Computed values

When TiNi6As (space group P4/mmm) is calculated with PBEsol, the volume is 11.2 Å³/atom. When ordered TaW0.8Mo0.2 (space group #123) is calculated with WC, the density of states within about 0.2 eV of the Fermi level is 0.703 states/eV per atom. We ran SOGGA on ordered Ba0.5Ca0.5CoO4 (space group #5) (in the BaCaIr2O8 lattice) and found that its largest spin moment on one atom is 1.217 μB. We ran r2SCAN on CsRb4CuSb2 (space group #166) and found that its calculated smallest direct gap is 1.523 eV.